First-principles data

AgCuPt [F-43m]; GGA-PBEsol; ħω_p (directional average): 2.824 eV; (ρλ)_avg over directions: 22.77 10⁻¹⁶ Ω m²; ν_H: 0.409; polycrystalline longitudinal elastic wave velocity v_l: 3.839 km s⁻¹; isotropic aggregate V_S: 1.508 km s⁻¹; elastic-constant Debye temperature T_D: 201.2 K